Simulation summary

| formula | space group | method | E(VB) − E(VB−1) in the spin channel of the valence-band maximum [eV] |
|---|---|---|---|
| monoclinic CaMo(PO4)2 | No. 12 | r2SCAN+U | 0.55 |